## chalcopyrite CdGeAs2 [I-42d], chromium substitutional on germanium, 1 out of 8
r²SCAN results
cell parameter a: 5.976 angstrom
lattice parameter c: 11.29 angstrom
average bond length at the dopant site (4 nearest neighbors): 2.397 angstrom
relative change in volume per atom: -0.408 %

## tetragonal PtNi8(101) surface [I4/mmm], slab thickness = 12.8 Å
EV93 results
N(E) within ~0.2 eV of EF: 1.510 states/eV per atom
spin polarization near the Fermi level: -79.35 %
largest local spin magnetic moment μ_spin: 0.802 μ_B

## trigonal CaZn2Bi2(10-11) surface [P-3m1], slab thickness = 10.4 Å
r²SCAN+SOC results
remark: doubtful: the gap is so narrow that the bands may be crossed or inverted
calculated direct gap Eg,dir: 0.239 eV

## AgCu2MnSe4 [I-42m], S substituting for Se, 25% S
HSE06 results
total spin magnetic moment of the cell: 2 μ_B
largest local spin magnetic moment μ_spin: 3.536 μ_B

## Ba2VS4 [P21/m]
HSE06 results
largest local spin magnetic moment μ_spin: 1.008 μ_B

## NbIr [P4/mmm], (101) surface, 6.9 Å film
r²SCAN+SOC results
remark: doubtful: the cells may differ in a second way, such as a distortion that only some of them made, so their differences needn't come from the stated change
work function φ: 4.43 eV

## trigonal Ga4Al2As3Sb3 [P3m1], neutral gallium-on-arsenic antisite defect (site 3 of 3), 36-atom supercell, referenced to the pure elements
r²SCAN+rVV10 results
remark: doubtful: it includes the strain energy of another functional's geometry
defect formation energy: 2.54 eV

## tetragonal Zr2Ge(101) surface [I4/mcm], slab thickness = 10.4 Å
PBEsol results
work function φ: 3.49 eV

## monoclinic PdFe5Pt [Cm]
EAM (force field) results
remark: doubtful: the cell and its end members may not have kept one structure
enthalpy of mixing ΔH_mix from the C2/m end members PdPt6 and PdFe6: -130.2 meV per atom

## orthorhombic La4CoBiSb [Amm2]
SevenNet-0 (machine-learned potential) results
formation energy: -0.66 eV atom⁻¹

## cubic HfFeRhAl(110) surface [F-43m], slab thickness = 6.5 Å
r²SCAN results
net spin moment: 0.38 μB/atom

## monoclinic Fr3Y2LuS6 [C2/m]
PBEsol results
average high-frequency dielectric constant: 5.506
static refractive index n(0) averaged over directions: 2.346

## Sr2Au2Ge3 [P21/m], Zn substituting for Ge (9-fold site), 1 in 12
PBEsol results
N(E) within ~0.4 eV of EF: 0.357 states/eV per atom

## wolframite-type NiMoO4(001) surface [P2/c], slab thickness = 9.7 Å
SevenNet-0 (machine-learned potential) results
remark: not the ground state
E_surf: 0.77 J/m^2

## tetragonal ordered Ca4As2.5P0.5 [I-4], germanium substitutional on arsenic (site 1 of 2), 1 out of 10
HSE06 results
ΔE_sub: 1.38 eV

## trigonal ordered Ga0.75Al0.25P0.25Sb0.75 [P3m1]
PBEsol results
remark: without LO-TO splitting
highest Γ-point phonon frequency: 344 cm^-1

## cubic WRu12 [Im-3]
LAK results
N(E) within ~0.4 eV of EF: 1.075 states/eV per atom

## orthorhombic ZnVO3 [Cmcm]
PBEsol results
mean atomic volume: 13.8 Å^3/atom

## Pb4SnSe5 [C2/m]
r²SCAN+rVV10 results
formation energy: -0.63 eV atom⁻¹

## half-Heusler TiNiSb(110) surface, slab thickness = 10.4 Å
vdW-DF-C09 results
work function φ: 4.14 eV

## orthorhombic Zr3CP(100) surface [Cmcm], slab thickness = 6.9 Å
r²SCAN results
mean NN distance: 2.306 angstrom
geometric slab thickness excluding atomic radii: 5.189 angstrom
shortest interatomic contact: 2.192 angstrom

## NaN3 [R-3m], (10-10) surface, 5.3 Å film
HSE06 results
VBM depth below vacuum: 4.93 eV

## monoclinic Pt5Pd [P2/m]
r²SCAN results
N(E) within ~0.4 eV of EF: 1.108 states/eV per atom

## hexagonal Co6BGe2 [P-62m]
r²SCAN results
N(E) within ~0.4 eV of EF: 0.811 states/eV per atom
spin polarization near the Fermi level: -71.24 %
largest local spin magnetic moment μ_spin: 1.349 μ_B